Cl⁻ formation from gaseous ScFCl2 by electron-induced ion-pair dissociation, leaving ScFCl⁺ by PBE0-D3(BJ)//ωB97X-D3(BJ) (remark: not checked against measurements) => thermochemical threshold at 0 K 8.71 eV
gas-phase reaction AlHCl2 → AlHCl + Cl by a collision-limit estimate on CCSD(T)//PBE0-D3(BJ) (remark: not checked against measurements) => log10(k∞,max/s⁻¹) at 200 °C -37.1, log10(k∞,max/s⁻¹) at 300 °C -27.7, log10(k∞,max/s⁻¹) at 400 °C -21.1
nitrided SiO2 on Si(110), Si atom (bonded to 1 O at 1.62 Å, 1 N at 1.75 Å and 2 Si at 2.30 to 2.38 Å; 1.8 Å from the defect's centre; 0.8 Å into the Si from the interface) at an N dangling bond (backed by two Si) (charge 0; spin moment 1 μB; 0.2 Å into the Si from the interface) in a stack by r2SCAN ΔSCF on HSE06 geometries (remark: atoms' shifts narrowly missed their lab check; one small model of the interface; the mean of any spin-split line; the defect has rebonded away from its first site; the frozen core made Si's shifts 12% too large in test molecules) => Si 2p core-level binding-energy shift ΔEB from the average peak position inside the pristine silicon 1.35 eV
low-cristobalite SiO2 (101) facet terminated by single silanols at 4.9/nm², O atom (in Cl3H2Hf2O3; bonded to H and Hf; accepting an H bond from O) of the adsorbed product of the step Hf-O-H* + HfCl4 → Hf-O-HfCl3* + HCl (earlier: HfCl4 binds at O-H and loses Cl as HCl, then H2O replaces the grafted group's Cl with OH, releasing HCl (three times)), adsorbate coverage of 0.61 per nm² by r2SCAN on r2SCAN+rVV10 geometries (remark: the product may have lower forms) => ground-state Bader charge of O -1.30 e, Bader charge on core-ionised O, counting the hole's positive charge -0.75 e, screening electrons gained by the adsorbate with the core hole (Bader count, which overstates charge transfer) 0.16
SiBr adsorbed on Si-terminated NbSi2(10-12) by rev-vdW-DF2 => shortest bond from adsorbate Si to surface Si 2.40 Å, shortest Si–Nb bond length between adsorbate and surface 2.66 Å, d_Si–Br of the adsorbed species 2.25 Å
wurtzite AlN (space group P63mc), Ga on Al's site next to interstitial H, charge -1, atom: Ga with 4 N at 1.94 to 1.96 Å, part of the defect by HSE06 ΔSCF on r2SCAN geometries (remark: such values missed their lab check, which had only other elements) => ΔEB(Ga 2p) relative to Ga_Al (q = 0) -0.44 eV
Ge:Bi (Fd-3m, [Bi] = 2.0×10²⁰ cm⁻³, 0.463% of Ge sites), periodic neutral impurities, r2SCAN lattice of the undoped host, spin-orbit coupling neglected, conduction band minimum taken at the L point by DFT-r2SCAN (remark: not checked against measurements) => energy shift on doping of the lowest component of the split conduction band minimum -0.082 eV, spectral weight of the lowest level of the split conduction band edge 23 %, shift of the second-lowest split CBM level upon doping -0.014 eV, Bloch spectral weight of the next-to-lowest level of the split CB edge 75 %
the first transition state in the aqueous cleavage of the Si-N bond of Si(OH)3-NHSiH3 (a cluster model of silicon nitride) by HCl, 3 further explicit waters, etchant at 1 mol/L, its parts already together, associative path; at this point: Si-Cl forms by B3LYP-D4/C-PCM => d(Si–N) for the bond to the leaving group 1.833 Å, absolute value of the imaginary frequency 73 cm-1, internuclear distance of the nascent Si–Cl bond 2.820 Å, entering group–reaction centre–leaving group angle 179 degrees
NH3* on Ru(10-11), 0.93 nm² of surface per periodic cell by RPBE//rev-vdW-DF2 (remark: at best metastable in rev-vdW-DF2) => E_ads per adsorbate at 7.6 nm⁻² (average, negative = bound) -0.08 eV
the reaction Mo(CH2CHCH2)(CO)* → Mo(CO)* + CH2CHCH2* on Mo(321) by r2SCAN+rVV10//rev-vdW-DF2 (remark: this method puts whole depositions too far uphill) => ΔE_rxn (species adsorbed separately) 0.14 eV
the gas-phase reaction HF + cyclo[OSiH2OSiH2OSiH2] → HOSiH2OSiH2OSiH2F, second reactant: a molecular model of a siloxane ring of three Si; surface modeled: silica by transition-state theory with Eckart tunneling on r2SCAN-D4//ωB97X-D3(BJ) (remark: not checked against measurements) => log10 rate constant (cm3 molecule-1 s-1, 100 °C, high-P limit) -20.6, log10 rate constant (cm3 molecule-1 s-1, 200 °C, high-P limit) -18.9, log10 rate constant (cm3 molecule-1 s-1, 300 °C, high-P limit) -17.7, log10 rate constant (cm3 molecule-1 s-1, 400 °C, high-P limit) -16.9
TiBr4* + SiH3* → TiBr3* + SiH3Br* step on the (111) surface of C54-phase TiSi2 with Si termination by harmonic transition-state theory on r2SCAN+rVV10//rev-vdW-DF2 (remark: the same calculation in rev-vdW-DF2 missed its lab check on barriers) => lg(kf/s⁻¹) at 200 °C, site-normalised, unit coverages 6.4, lg(kf/s⁻¹) at 300 °C, site-normalised, unit coverages 7.4, lg(kf/s⁻¹) at 400 °C, site-normalised, unit coverages 8.1
4H-SiC(0001), with one OH on each top Si atom, ordered monolayer of the silanetriol C18H40O3Si (O-H* + R-Si(OH)3 → O-Si(OH)2R* + H2O, R = octadecyl), packing density 3.49 molecules/nm², 2 per supercell by BEEF-vdW on rev-vdW-DF2 geometries (remark: this kind of calculation missed its lab check; on the hexagonally stacked one of this polytype's two terraces; such changes were mostly too negative; the silanes aren't cross-linked; a proton has passed between the heads, so the equation gives their average form) => Φ_coated − Φ_uncoated (step in E_vac at zero band bending) 0.59 eV
gaseous BF(OH2), name: aquafluoroboron by PBE0-D3(BJ)//ωB97X-D3(BJ) (remark: not checked against measurements) => anion vertical detachment energy (anion consists of loosely bound fragments) 1.45 eV
Mo/Si-terminated tetragonal MoSi2(110) with one Mo atom at 0.1 Å depth replaced by Cu by rev-vdW-DF2 (remark: this method missed its lab check on pure metals) => substitution energy E_sub (Cu on the Mo site, elemental solid reference states) 0.37 eV, segregation energy relative to the equivalent site 4.6 Å below the surface (negative if this site is favored) -2.73 eV
an isolated pair of neutral Br and Lu atoms, lowest electronic state found, spin-unrestricted by scalar-relativistic MP2 (remark: unlike r2SCAN's) => net number of unpaired spins at a separation of 0.9 Å 0.00, net number of unpaired spins at a separation of 1 Å 2
w-CoO(0001) with a bridging OH density of 5.7 × 10¹⁴ cm⁻² (Co native oxide model), reaction MoO2Cl2 → MoO2Cl* + Cl* at a full inhibitor layer of acetic acid (bound by AcOH + OH* → C2H3O2* + H2O; 5.7 per nm²), cell footprint 1.40 nm² by HSE06-D3(BJ)//r2SCAN+rVV10 (remark: not checked against measurements; from a constrained structure, not a true saddle) => ΔE‡ relative to the separated reactants 0.81 eV, transition-state destabilization by the inhibitor (positive if raised), inhibited minus uninhibited surface at their respective best sites 3.38 eV
amorphous InGaZnO_x (In/Ga/Zn molar ratio 2/2/1), In atom (bonded to 6 O; 3.49 Å from the defect) at interstitial H (charge +1; as a hydroxyl; nearest metals Zn at 2.4 Å, In at 2.6 Å, In at 2.7 Å, Zn at 2.8 Å and Ga at 2.9 Å) by DFT-r2SCAN (remark: such values missed their lab check, which had only other elements; a learned potential made the glass) => ¹¹⁵In nuclear quadrupole coupling constant (C_Q) -165 MHz, quadrupolar asymmetry 0.78
non-crystalline HfO2 with 6.7 surface OH groups per square nanometer, MoO2Cl2 adsorbed on a full inhibitor layer of acetic acid (bound by AcOH + OH* → C2H3O2* + H2O; 6.7 per nm²), cell footprint 1.19 nm² by transition-state theory on rev-vdW-DF2//r2SCAN+rVV10 (remark: not checked against measurements; one patch of a glass that a learned potential made; with estimated vibrations) => activation energy for molecular desorption from the Arrhenius equation at 400 °C 0.86 eV, log10(k_des/s⁻¹) for molecular desorption at 250 °C 9.6, log10(k_des/s⁻¹) for molecular desorption at 400 °C 11.5, log10(k_des/s⁻¹) for molecular desorption at 550 °C 12.6
rutile (101) TiO2/SnO2 SL, 1 and 1 cation planes in turn, stress-free, space group Pc, the ideal rutile cell's axes, single domain at 0 K and fixed strain by DFT (LDA) (remark: the same calculation in r2SCAN+rVV10 missed its lab check; the cell is polar, so this may be a frozen ferroelectric's response; undoped rutile TiO2 comes out much too soft) => minimum eigenvalue of the total (electronic + ionic) dielectric tensor 23.4, intermediate principal static dielectric constant 58.7, largest principal component of the total (electronic + ionic) static dielectric tensor 64.5
Zr2Si (dizirconium silicide) (space group #140), r²SCAN geometry by PBEsol + Boltzmann transport with a constant mean free path (remark: the same calculation in r2SCAN missed its lab check; a component's sign depends on the scattering that is assumed; so anisotropic that a polycrystal's value can lie far from the mean) => low-field Hall coefficient R0 for H ∥ a at T = 295 K 0.200 ×10⁻¹⁰ m³/C, weak-field ordinary Hall constant at 295 K for a c-axis field (positive if hole-like) 8.13 ×10⁻¹⁰ m³/C, directional mean of the ordinary Hall coefficient for ωcτ ≪ 1 at 295 K (RH < 0 for electrons) 2.85 ×10⁻¹⁰ m³/C
Si-H cleavage by OH⁻(aq) in Si(SiH3)2(OH)-H (cluster model for Si), associative attack at 1 molar etchant, with 3 more water molecules included explicitly by ωB97M-V/C-PCM//B3LYP-D4 (remark: this method missed its lab check) => Gibbs free energy barrier at 25 °C (largest rise from the reactants or any preceding minimum) 49.0 kJ mol⁻¹, decadic logarithm of the Eyring–Polanyi rate per bond in s⁻¹ at 25 °C with etchant at 1 mol dm⁻³ 4.2
step in which adsorbed WF6 and adsorbed SiH3 react to give adsorbed WF5 and adsorbed SiH3F on Si-terminated tetragonal WSi2(112) by RPBE//rev-vdW-DF2 (remark: this method puts whole depositions too far uphill) => ΔE_rxn (species adsorbed separately) 0.17 eV
single V atom on free-standing graphene with an N-doped divacancy (4 rim C atoms replaced by N), at the energy maximum along the penetration reaction coordinate by r2SCAN+rVV10 => normal distance to the central plane of the 2D layer 0.01 Å, net atomic charge of V from Bader analysis 1.53 e, Hirshfeld moment on V 2.43 Bohr magnetons, net magnetic moment (spin) 3 Bohr magnetons, minimum V–N distance 1.95 Å, energy required to deform the sheet 0.67 eV
H3PO4-induced splitting of the Si–N bond in a water-solvated silicon nitride cluster (Si(NHSiH3)3-NH2), associative attack at 1 molar etchant, with 3 more water molecules included explicitly by LC-ωPBE-D3(BJ)/SMD//B3LYP-D4 (remark: this method missed its lab check) => Gibbs energy ΔG of the post-reactive complex relative to the reactants at infinite separation (25 °C) -85.2 kJ mol⁻¹
anatase-type TiO2 containing 2 oxygen vacancies and 4 Ti-site Al for every 12 formula units, P1, one SQS, σij = 0 by r2SCAN+rVV10 (remark: not checked against measurements) => oxygen character of the valence-band-edge states 0.94, titanium character of the valence-band-edge states 0.06, CBM Ti fraction 0.91, CBM O fraction 0.09
wurtzite AlN with In on 4.17% of the cation sites and Gd on 4.17% of the cation sites, stress-free, one quasi-random Al44In2Gd2N48 cell by DFT (LDA) (remark: the same calculation in r2SCAN+rVV10 missed its lab check) => in-plane optical dielectric constant (perpendicular to c) 4.75, high-frequency dielectric constant parallel to the c axis 4.94
zinc blende gallium monoarsenide (space group #216), Sn_As, charge state -1 by DFT-PBEsol => d_Sn–Ga (4 nearest Ga) 2.53 Å, Sn–Ga stretching force constant for the 4 nearest Ga neighbors 7.8 eV/Å²
a-GaZnO (Ga:Zn = 1:5), O atom (bonded to 1 Ga and 2 Zn; 3.98 Å from the defect) at interstitial H (charge +1; as a hydroxyl; nearest metals Zn at 2.6 Å, Zn at 2.7 Å, Zn at 2.8 Å, Zn at 3.0 Å and Zn at 3.0 Å) by HSE06 on r2SCAN geometries (remark: such values missed their lab check; a learned potential made the glass; includes a lasting rearrangement of the glass) => C_Q(¹⁷O) 4.87 MHz
H_O (one H on an O site) in amorphous In-Ga-Zn oxide with In:Ga:Zn = 1:4:1, q = 0, d(H–Ga) = 1.54 Å, d_min(H···O) = 2.52 Å by DFT-r2SCAN (remark: a learned potential made the glass) => QB(H) -0.41 e
dissociation of gaseous Sb(OH)2 into Sb(OH) and OH by CCSD(T)//ωB97X-D3(BJ) (remark: not checked against measurements) => bond dissociation energy (BDE) at 0 K 3.40 eV
ferroelectric LiNbO3 (space group R3c), Y on Li's site by r2SCAN with HSE06 band edges (remark: a further charge may be stable) => most positive stable charge state 2 e, lowest stable net charge 1 e